WC predicts that a neutral Zr vacancy in Ba2ZrSnO6 (P4/mmm) (40-atom cell) has a net magnetic moment of the simulation cell (spin only) of 3.989 Bohr magnetons and a maximum local spin moment of 0.273 Bohr magnetons. rev-vdW-DF2 predicts that neutral interstitial Y ($\mathrm{Y_{i}}$) in monoclinic yttrium tantalate (No. 4) (24-atom supercell) has a net magnetic moment of the simulation cell (spin only) of 1 Bohr magnetons and a maximum local spin moment of 0.333 Bohr magnetons. PBEsol predicts that Ti substituting for V (8-fold site) in LiV2O5 (Pnma) (1 in 8) has a net magnetic moment of the simulation cell (spin only) of 2.999 Bohr magnetons and a maximum local spin moment of 0.806 Bohr magnetons. PBE+D3(BJ) gives Sb substituting for Te in BiTeCl (P63mc) (under +4.5% of biaxial strain in the (0001) plane (on the ordered crystal's own axes), 12.5% Sb) (remark: doubtful) a net magnetic moment of the simulation cell (spin only) of 0.228 Bohr magnetons and a maximum local spin moment of 0.072 Bohr magnetons.